Simulation summary

Q: What does DFT-r2SCAN give for Ti$_{8}$C$_{2}$N$_{3}$ (space group No. 12)?
A: The K$_{0}$ is 192 GPa.

Q: What does r2SCAN+rVV10 give for the (001) surface plane of PdTe$_{2}$O$_{5}$ (space group No. 113)?
A: The ionization potential (IP) is 5.44 eV.